Computed values

Formula  System  Theory  Remark  Result
H interstitial defect near the Al2SiO5–GaN(0001) interface  interface 2: N-polar GaN (000-1) vs. amorphous Al2SiO5, site 2.8 Å inside the Al2SiO5, bonded to 1 O when charged +1, to 1 Al when charged -1, Fermi level at the GaN valence-band top, with respect to H2 molecules  HSE  one site in one model; its depth differs with its charge; not checked against measurements  formation energy (q = +1) -2.44 eV
Al(CH3CH(CH2)CH3)Cl/Ni2Al3(10-11) (Al termination)  -  RPBE//rev-vdW-DF2  the same calculation in rev-vdW-DF2 missed its lab check  E_f (vs. Al(s), CH4(g), HCl(g), H2(g)) 1.48 eV
CCHCHCCCHCHC(ads) on Pt(111)  -  RPBE//rev-vdW-DF2  the same calculation in rev-vdW-DF2 missed its lab check  E_f (vs. CH4(g), H2(g)) 11.41 eV
CH3C(O)CHC(CH2)O adsorbed on Al/Cu-terminated θ-CuAl2(101)  -  RPBE//rev-vdW-DF2  the same calculation in rev-vdW-DF2 missed its lab check  formation energy (gas-phase references: CH4, H2O, H2) 5.88 eV
adsorbed HCOO on Mo(110) with preadsorbed C6H6 at 1.7 per nm²  slab area 1.75 × 10⁻¹⁴ cm² per cell  rev-vdW-DF2  this method missed its lab check on clean surfaces  formation energy (gas-phase references: H2O, CH4, H2) -0.20 eV
hydrogen interstitial (H_i) in the vicinity of the monolayer MoS2/a-Al2O3 interface  0.4 Å into the monolayer MoS2 from interface 2, bonded to 1 O at charge +1, bonded to 1 Al at charge -1, Fermi level at the VBM of monolayer MoS2, against H2 molecules  HSE06+D3(BJ)  one site in one model; its depth differs with its charge; not checked against measurements  formation energy (q = +1) -2.08 eV
SiH3SiH2SiH2 on Si-terminated CoSi2(111) with 0.7 iPr-DAD nm⁻² preadsorbed  1.49 nm² cell, iPr-dad: 1,4-diisopropyl-1,4-diazabutadiene  rev-vdW-DF2  this method missed its lab check on clean surfaces; an adsorbed state may be short-lived  E_f (vs. SiH4(g), H2(g)) -1.18 eV
CH3C(CH3)CH3 on the Si-terminated tetragonal WSi2(112) surface at an initial N coverage of 7.2 atoms/nm²  slab area 1.24 × 10⁻¹⁴ cm² per cell  optB88-vdW//rev-vdW-DF2  the same calculation in rev-vdW-DF2 missed its lab check on clean surfaces; the surface itself rearranges  E_f (vs. CH4(g), H2(g)) 1.10 eV; change in adsorption energy relative to the clean surface (positive = weaker binding) -0.05 eV
an N vacancy near the interface of Si3N4 on Si(111)  2.4 Å into the amorphous Si3N4 from interface 1, at a site bonded to 3 Si, Fermi level at the VBM of Si, against N2 molecules  HSE  one site in one model; not checked against measurements  formation energy (q = +1) 1.59 eV; formation energy (q = 0) 4.23 eV
C interstitial near the SiO2/4H-SiC(11-20) interface  4.6 Å into the amorphous SiO2 from interface 2, bonded to 1 O + 1 Si at charge +2, bonded to 1 O + 2 Si at charge -2, Fermi level at the VBM of 4H-SiC, against graphite  r²SCAN  one site in one model; not converged with the cell's size; not checked against measurements  formation energy (q = -1) 6.84 eV; formation energy (q = -2) 10.01 eV
atomic hydrogen bound to Rh(211) in the presence of 2.2 preadsorbed acac ligands per nm²  1.78 nm² cell, acac: acetylacetonate  optB88-vdW//rev-vdW-DF2  the same calculation in rev-vdW-DF2 missed its lab check on clean surfaces  H2(g)-referenced formation energy -0.36 eV
SiH3SiH2SiH2_ad on the NiSi(111) facet terminated by both Ni and Si and already bearing Cl adatoms at an areal density of 6.9 nm⁻²  slab area 1.16 × 10⁻¹⁴ cm² per cell  rev-vdW-DF2  this method missed its lab check on clean surfaces  E_f (vs. SiH4(g), H2(g)) -0.58 eV; change in adsorption energy relative to the clean surface (positive = weaker binding) 0.48 eV
Al(CH3)2 adsorbed on Al/Rh-terminated RhAl(110) precovered with 15.8 Al per nm²  1.01 nm² cell  optB88-vdW//rev-vdW-DF2  the same calculation in rev-vdW-DF2 missed its lab check on clean surfaces  energy of formation from Al(s), CH4(g) and H2(g) 0.51 eV; change in adsorption energy relative to the clean surface (positive = weaker binding) 0.70 eV
substitutional S on the O site near the interface of amorphous HfO2 on monolayer MoS2  1.4 Å into the amorphous HfO2 from interface 2, at a site bonded to 4 Hf, Fermi level at the VBM of monolayer MoS2, against orthorhombic S8 and O2 molecules  r2SCAN+rVV10  one site in one model; includes a wider rearrangement of the stack; not checked against measurements  formation energy (q = +1) 3.39 eV; formation energy (q = 0) 4.06 eV
surface-bound CHCHCCH on aluminum-terminated NiAl(100)  -  rev-vdW-DF2  this method missed its lab check  E_f (vs. CH4(g), H2(g)) 3.65 eV
a Si vacancy near the interface of SiO2 on Si0.75Ge0.25(110) strained to Si  0.8 Å into the Si0.75Ge0.25 from interface 2, at a site bonded to 1 O + 3 Si, Fermi level at the VBM of Si0.75Ge0.25, against Si  HSE  one site in one model; includes a wider rearrangement of the stack; not converged with the cell's size; not checked against measurements  formation energy (q = 0) 2.29 eV